U2TiC2 (C2/m) / r2SCAN meta-GGA / total magnetic moment per atom 0.12 μ_B/atom